formula  space group  case  method  remark  result
substitutional Sb at a site 4.3 Å below the Rh(111) surface  -  -  rev-vdW-DF2  this method missed its lab check on pure metals  substitutional incorporation energy (Sb source: gaseous SbH₃ minus 3/2 H₂, Rh sink: crystalline Rh) -1.69 eV
the (312) twin boundary in C11b MoSi2  -  -  r2SCAN meta-GGA  not checked against measurements  γ_GB 2.156 J m⁻²; area-normalized excess volume 0.33 angstrom
α-quartz silica  P3₂21  O-site N adjacent to O-site C, charge 0, spin 1/2, about C1 symmetry, nucleus: C with 1 N at 1.45 Å and 2 Si at 1.86 to 1.87 Å, part of the defect and with the most spin  HSE06 hybrid DFT  -  ¹³C isotropic hyperfine parameter a_iso 69.0 MHz; dipolar ¹³C hyperfine coupling constant T (A∥ = a_iso + 2T) 61.7 MHz; integrated spin magnetization in the atom's Voronoi volume 0.667 electrons; l = 0 projected spin population in the atom's PAW sphere 0.021 electrons; p-projected spin magnetization within the atom's PAW sphere 0.329 electrons
isolated neutral N–Ne diatomic system  -  lowest-lying state found, unrestricted orbitals  scalar-relativistic r2SCAN  -  expectation value of the total spin-squared operator S² at r = 0.3 Å 3.75; expectation value of the total spin-squared operator S² at r = 0.35 Å 3.75; expectation value of the total spin-squared operator S² at r = 0.4 Å 3.75; expectation value of the total spin-squared operator S² at r = 0.45 Å 3.75; expectation value of the total spin-squared operator S² at r = 0.5 Å 3.75; expectation value of the total spin-squared operator S² at r = 0.6 Å 3.75
cubic W (tungsten)  Im3̄m  Ni_W at the unstable stacking fault along the 1/2[11̄1] slip path on (110)  PBEsol on r2SCAN geometries  not checked against measurements; the reference site may not be converged  ΔE_seg (site adjacent to the fault plane, nearest position, negative = segregation favored) -0.913 eV
NH₂/NH-terminated amorphous Si₃N₄ (4.3 NH₂/nm², 4.3 NH/nm²)  -  Mo(CO)6 adsorbed on a full inhibitor layer of pivalic acid (bound by tBuCOOH + NH2* → C5H9O2* + NH3; 3.4 per nm²), lateral cell area: 1.16 nm²  HSE06-D3(BJ)//r2SCAN+rVV10  not checked against measurements; one patch of a glass that a learned potential made; the slab has a lower form  molecular E_ads, negative for exothermic adsorption -0.39 eV
one Hf atom on defect-free freestanding single-layer 1H-MoS₂  -  adsorbed state, 81-atom supercell of the sheet  r2SCAN+rVV10  -  highest occupied level relative to vacuum on the atom side -4.42 eV; LUMO energy referenced to vacuum at the atom-bearing face -4.08 eV
interstitial H in amorphous In-Ga-Zn-O with an In:Ga:Zn atomic ratio of 3:1:1  -  -  HISS  a learned potential made the glass; not checked against measurements; some of its traps are shallow in r2SCAN, and may ionise in a larger cell  SD over samples of the (+1/-1) charge-transition level between the most stable sites of each charge 0.17 eV
interstitial H in amorphous In-Ga-Zn oxide (In:Ga:Zn = 1:1:4)  -  -  HSE06 (relaxed in HSE06)  a learned potential made the glass; not checked against measurements; the RPA puts such levels lower in energy  standard deviation of ε(+1/-1) across sites (hydride only for q = -1) 0.16 eV
gaseous thiophene  -  S atom (bonded to 2 C), isolated molecule  r2SCAN+rVV10  -  r(S-C) 1.71 angstrom
In₂O₃ in the amorphous state  -  In atom (bonded to 5 O; 3.84 Å from the defect) at an O vacancy holding one H (charge +1; as H on metal; the missing O was bonded to 4 In; nearest metals In at 2.0 Å, In at 2.1 Å, In at 2.4 Å, In at 2.4 Å and In at 3.7 Å)  r2SCAN meta-GGA  not checked against measurements; a learned potential made the glass; without the cell's charged background, about 0.2 eV higher per unit of positive charge; with the core hole its sign may differ  In 1s binding energy shift in the initial-state approximation, relative to the In mean in the pristine film 0.06 eV; initial-state In 1s core-level shift (CLS) from the same atom's binding energy in the pristine structure 0.13 eV
zinc-blende GaAs  F-43m  interstitial C  DD-RSH-CAM  a lower state may be missing; this method missed its lab check  highest stable defect charge state 1 e; lowest stable charge state -1 e
antiparallel bilayer of ZrS2 on H-MoTe2 in AbA CbA stacking  -  sites labeled bottom to top, uppercase for anions and lowercase for cations, strained to the same lattice parameter  rev-vdW-DF2 with spin-orbit coupling  not checked against measurements; rough, as the gap is nearly or fully closed; a negative gap means that bands overlap  theoretical bandgap -0.07 eV
CHCCH₂O adsorbed on the Co(0001) surface  -  -  RPBE//rev-vdW-DF2  the same calculation in rev-vdW-DF2 missed its lab check  E_f [CH₄(g)/H₂O(g)/H₂(g) reference] 4.75 eV
an interstitial O2 molecule in amorphous In-Zn oxide (In:Zn = 5:1)  -  at a site beside a void where it rests at charge 0 as a triplet O2 molecule, with O bonded to no metal, and O bonded to no metal  DD-PBE0  a learned potential made the glass; not checked against measurements, and a related check on crystals missed; one site in one model; includes a lasting rearrangement of the glass  effective correlation energy U 0.17 eV
gaseous MoH(SiH3)Cp2  -  -  ωB97X-D3(BJ)  -  molecular dipole moment 3.59 D